* trigonal Al₁₀TaW (P312, #149): SevenNet-l3i5 (machine-learned potential) atomic volume 15.7 A^3/atom
* L12 MgAg₃ (Pm3̄m, #221): PET-OMat-S (machine-learned potential) bulk modulus B0 75 GPa